DFT results

Crystal	System	Functional	Remark	O 1s binding energy shift without final-state effects, relative to the O average in the defect-free film [eV]	Initial-state ΔBE(O 1s) vs. the same atom without the defect [eV]
amorphous InGaZnO4 cooled from the melt at 270 K/ps	O atom (bonded to 3 In and 1 Zn; 2.61 Å from the defect) at an O vacancy (charge 0; the missing O was bonded to 1 In and 2 Ga; nearest metals Ga at 1.4 Å, Ga at 1.5 Å, In at 2.3 Å, In at 3.3 Å and In at 3.7 Å)	DFT (r2SCAN)	not checked against measurements; a learned potential made the glass; includes a lasting rearrangement of the glass; with the core hole its sign may differ	-0.10	0.25